Computed values

| Formula | Case | Functional | Remark | Result |
|---|---|---|---|---|
| MoS2 monolayer on a polar single-layer CuInP2Se6 substrate | 2×2 on 1×1 cells, the polar layer strained to fit, the polar layer's dipole towards MoS2, which lies on its side with the Cu | rev-vdW-DF2 with spin-orbit coupling | not checked against measurements | calculated band gap 1.0 eV |
| bare Cu(100) surface | reaction Hf(NEtMe)4 → Hf(NEtMe)3* + NEtMe* (Hf(NEtMe)4 = tetrakis(ethylmethylamido)hafnium), 1.01 nm² cell | optB88-vdW//r2SCAN+rVV10 | r2SCAN+rVV10 missed its lab check on barriers; crowded by its periodic images | activation barrier (from the adsorbed state) 0.53 eV; transition-state energy (relative to the separated reactants) -1.29 eV |
| Re(0001) with 8.6 F per nm² on its terrace | etch step *ReO3 + *F → ReO3F(g) (the Re is an adatom, and takes F from the terrace), 1.05 nm² cell | rev-vdW-DF2//r2SCAN+rVV10 | not checked against measurements; other bonds change too | reaction energy (to the separated products) 2.39 eV; reaction energy (to the adsorbed products, before desorption) -0.25 eV; desorption energy of the gaseous product 2.64 eV; desorption energy of the gaseous product (from its lowest adsorbed form found) 2.23 eV |
| parallel bilayer of SnS2 on GaSe in AbbA AbC stacking | sites lettered from the bottom, anions in capitals, strained to a common lattice | rev-vdW-DF2 | not checked against measurements | electrostatic potential step (vacuum above minus below) -59.6 mV |